r²SCAN on r²SCAN+rVV10 geometries predicts that a surface Cu atom (bonded to 9 Cu, and to N of the adsorbate; 0.3 Å above the adsorbate-free surface's top heavy atom; one of 2 alike) beside intact adsorbed Zr(NEtMe)4 on bare (111)-oriented copper surface (0.67 nm⁻² coverage) has a ground-state Bader charge of Cu of 0.07 e and a Bader charge on Cu in the core-hole state, including the charge of the hole of 0.56 e. HSE06 + transition-state theory with r²SCAN prefactors predicts that interstitial H in amorphous In-W oxide (In:W = 5:1) (165-atom sample no. 2) (remark: a learned potential made the glass; the activation energy is too high, to judge by measurements on In-Ga-Zn oxides) has a base-10 logarithm of the defect diffusivity in cm²/s at 100 °C in the +1 charge state of -23.5, a base-10 logarithm of the defect diffusivity in cm²/s at 200 °C in the +1 charge state of -18.8, a base-10 logarithm of the defect diffusivity in cm²/s at 300 °C in the +1 charge state of -15.7 and a base-10 logarithm of the defect diffusivity in cm²/s at 400 °C in the +1 charge state of -13.5. ωB97M-V/C-PCM//B3LYP-D4 gives the aqueous oxidation of the Si-H bond of SiH(NH$_{2}$)$_{2}$-H (a cluster model of hydrogen-rich nitride or polysilazane) by HO$_{2}$⁻ (3 addl. explicit H2O, 1 M etchant, alt. path (not lowest found), stepwise oxidation) (remark: this method missed its lab check; probably too high, as this functional overestimates saddles with a long O-O bond) a ΔG‡ at 25 °C (maximum rise in G from the reactants or any prior minimum) of 58.3 kJ/mol. r²SCAN+rVV10 on rev-vdW-DF2 geometries predicts that an ordered monolayer of the carboxylic acid C11H5F17O2 (R-COOH → RCOO* + ½ H2, R = 1H,1H,2H,2H-perfluorodecyl) on pristine (110) face of NiAl (2.89 molecules/nm², 1 per cell) (remark: this kind of calculation missed its lab check; such changes were mostly too negative) has an overlayer-induced change in work function ΔW of 0.03 eV. LC-ωPBE-D3(BJ)/SMD//B3LYP-D4 gives F⁻-mediated splitting of SiF$_{3}$-NHBH$_{2}$ (SiBN model cluster) at its Si–N bond under aqueous conditions (3 additional explicit H₂O, etchant at 1 mol L⁻¹, associative reaction path) (remark: this method missed its lab check; the change with temperature is unreliable; ωB97M-V's Si-N barriers are far below those from measured etch rates) a log10 of the Eyring rate constant per bond (s⁻¹) at 80 °C and 1 M etchant of 2.0. ωB97M-V/SMD//B3LYP-D4 predicts that the second transition state in the aqueous cleavage of the Si-N bond of Si(NH2)2-NH in the ring Si(NH2)2NH(SiH2NH)3 (a cluster model of silicon nitride) by H3PO4 (3 further explicit waters, etchant at 1 mol/L, associative path; at this point: H transfer) has a bond order (Wiberg) of the Si–N linkage to the departing fragment of 0.62, a central Si atomic charge (IAO) of 1.71 e and a partial charge on the leaving nitrogen from intrinsic atomic orbital analysis of -1.09 e. transition-state theory on rev-vdW-DF2//r²SCAN+rVV10 predicts that the reaction Bi(CH3)3(g) → Bi(CH3)2* + CH3* (dissociative adsorption; Bi(CH3)2 goes to the As atom and CH3 to the In atom) at two bonded surface atoms (bare In and bare As) on clean InAs(110) (1.57 nm² cell) (remark: r2SCAN+rVV10 missed its lab check on barriers; a higher saddle may lie on the way; a lower path may exist) has a base-10 logarithm of the per-site rate (s⁻¹, per free site) of barrier crossing from the gas at 1 Torr and 400 °C of -5.0, a base-10 logarithm of the per-site rate (s⁻¹, per free site) of barrier crossing from the gas at 1 Torr and 550 °C of -4.0, a base-10 logarithm of the per-site rate (s⁻¹, per free site) of barrier crossing from the gas at 1 Torr and 700 °C of -3.2, a log10 of the rate constant in s⁻¹ from the adsorbed state at 400 °C of 2.6, a log10 of the rate constant in s⁻¹ from the adsorbed state at 550 °C of 4.3 and a log10 of the rate constant in s⁻¹ from the adsorbed state at 700 °C of 5.6. r²SCAN predicts that an O atom (bonded to 3 Ga; 3.08 Å from the defect) at interstitial H (charge -1; as H on metal; nearest metals In at 1.8 Å, In at 2.1 Å, In at 3.1 Å, Ga at 3.3 Å and Ga at 3.3 Å) in amorphous In-Ga oxide (In:Ga = 1:1) (remark: such values missed their lab check; a learned potential made the glass; usually not the lowest form at this charge; includes a lasting rearrangement of the glass) has a ¹⁷O quadrupole coupling C_Q (eQV_zz/h) of 5.41 MHz and a η (EFG) of 0.62. DD-PBE0 on HSE06 geometries predicts that the complex formed by arsenic substituting for silicon and vanadium substituting for silicon in 4H-SiC in P6$_{3}$mc, no. 186 (4H polytype, charge +1, spin 1/2, on the hexagonal site of Si and the quasi-cubic site of Si, about Cs symmetry, nucleus: C with 2 Si at 1.90 Å, 1 As at 1.91 Å and 1 V at 2.02 Å, 2.02 Å from the atom with the most spin) has a ¹³C Fermi contact term a of -18.7 MHz, a dipolar part of the ¹³C hyperfine interaction, (A∥ − A$_{iso}$)/2 of 0.88 MHz and an atomic spin population (Voronoi partitioning) of -0.004 electrons. r²SCAN on r²SCAN+rVV10 geometries gives the reaction Si-C + HBr → Si-Br + H-C of one molecule with one Si-C bond in organosilicate glass (SiCOH) with CH2 as a quarter of its bridges (modelled as Si32C16O48H32) (at one 1.85 Å bond picked as typical, with the attacked Si bonded to 2 O and 2 C, and the leaving C to 2 H and 2 Si at angles of 110°, 110° and 111° to the bond) (remark: the same calculation in r2SCAN+rVV10 missed its lab check on reaction energies; the glass is a bond-switching model) an energy of reaction from the separated gas molecule and glass, negative when energetically favored of 0.33 eV. r²SCAN predicts that a Zn atom (bonded to 4 O; 3.90 Å from the defect) at an O vacancy holding one H (charge -1; as H on metal; the missing O was bonded to 4 Zn; nearest metals Zn at 1.8 Å, Zn at 1.9 Å, Zn at 2.1 Å, Zn at 2.1 Å and Ga at 3.5 Å) in amorphous InGaZnO_x (In/Ga/Zn molar ratio 5/1/6) (remark: such values missed their lab check; a learned potential made the glass; it may ionize in a larger cell; metals trap two of the electrons, and in HSE06 such forms are almost never as stable as charge +1) has a ⁶⁷Zn quadrupole coupling constant (C_Q) of 26.3 MHz and a η (EFG) of 0.32. HSE06 on r²SCAN geometries gives a Ga atom (bonded to 5 O; 3.41 Å from the defect) at an O vacancy (charge 0; the missing O was bonded to 1 In and 2 Ga; nearest metals Ga at 1.8 Å, In at 1.8 Å, Ga at 2.6 Å, Ga at 3.3 Å and Ga at 3.3 Å) in amorphous In-Ga-Zn oxide (In:Ga:Zn = 1:4:1) (remark: such values missed their lab check; a learned potential made the glass; the sign means little, as η is near 1) a ⁷¹Ga C_Q of 18.6 MHz. rev-vdW-DF2 gives I atom adsorbed on the Si-terminated Mo$_{5}$Si$_{3}$(110) surface a shortest I–Mo bond length between adsorbate and surface of 2.81 Å. RPBE on rescaled r²SCAN geometries predicts that a free-standing 1.16 nm diameter [2-1-10] nanowire of hexagonal Ti in P6$_{3}$/mmc, no. 194 (18-atom repeat unit) (remark: this method missed its lab check on elements' work functions; partly reconstructed from the ideal cut) has a workfunction ϕ of 3.57 eV. r²SCAN+rVV10 predicts that one Br atom on free-standing graphene bearing a 21.8° tilt boundary built from pentagons and heptagons (remark: bonds of the sheet break open; a lower site may be missing; the atom probably desorbs more easily than it passes) has a zero-point-energy correction to the through-sheet barrier measured from the adsorption minimum of 0.03 eV. PBE0-D3(BJ) on r²SCAN+rVV10 geometries predicts that one H2 molecule in Y$_{2}$O$_{3}$ glass (remark: not checked against measurements; a learned potential made the glass; for the intact gas, which may also react with the glass; in some cells counted from a lower form of the glass) has a solution energy E$_{sol}$ at the lowest-energy site (gas-phase reference, negative = bound, median over 5 simulation cells) of -0.02 eV.